DFT results

MACE-MPA-0 (machine-learned potential) gives HfFeNiSi2 (I-4m2) an E_f of -0.7 eV/atom. GGA-PBEsol gives WMoIrPt (Pmmm) a V/N of 15 Å^3/atom. r²SCAN gives Ca2VAsO7 (Cm) (+1% uniaxial strain along [100]) a lattice parameter along the a axis of 7.231 angstrom, a b-axis lattice constant of 9.256 angstrom, a length of lattice vector c of 4.905 angstrom, a mass per unit volume of 3.288 g/cm^3, a nearest-neighbor distance averaged over all atoms of 1.803 angstrom and a distance from vanadium to the closest atom in its first coordination shell of 1.687 angstrom. GGA-PBEsol gives CsNCO (R3m, no. 160) a theoretical Eg (direct) of 4.602 eV. GGA-PBEsol gives Li3SbSe4 (P-43m, no. 215) a lowest zone-center optical phonon frequency (negative if imaginary) of 58.15 1/cm, an average lattice thermal conductivity at room temperature of 1.827 W/(m K) and an average κL at room temperature (isotopically pure) of 1.850 W/(m K). GGA-PBEsol gives LaSc2NSe2 (P-3m1, no. 164) a theoretical VBM–CBM gap of 0.0 eV. AM05 gives Mg6IrCu2 (P-3m1, no. 164) a density of electronic states g(E) within roughly 0.2 eV on either side of the Fermi level of 0.376 states/eV per atom. r²SCAN predicts that InGa2N2As (Cm, no. 8) has an avg. distance from Ga to its 2 NNs of 1.990 angstrom. r2SCAN+D3(BJ) predicts that TiSe3 (Cmcm, no. 63) (on the lattice of TiS3) has a density of electronic states g(E) within roughly 0.2 eV on either side of the Fermi level of 0.219 states/eV per atom. GGA-PBEsol predicts that BeZnSnPbAs4 (I-4, no. 82) has an E_f of -0.1 eV/atom. r²SCAN gives K2SrI4 (C2/m, no. 12) a theoretical VBM–CBM gap of 4.3 eV. LDA gives LuScV2O8 (I-4m2) a theoretical VBM–CBM gap of 2.7 eV. LDA predicts that In2PtAg (P4/mmm, no. 123) (remark: doubtful) has an avg. Fermi velocity vF of 10.21 10⁵ m/s. v2-sregTM predicts that In3BP4 (Amm2, no. 38) (remark: doubtful: the gap is so narrow that the bands may be inverted) has an average electron effective mass of 0.09 m_e. HSE gives KLiAgVTe4 (I-4, no. 82) (on the lattice of KNaLiVTe4) a theoretical VBM–CBM gap of 0.5 eV. LDA gives Ta3Pt4Cu (Pmmm) (on the lattice of Ta3Ru4Cu) a density of electronic states g(E) within roughly 0.2 eV on either side of the Fermi level of 0.702 states/eV per atom.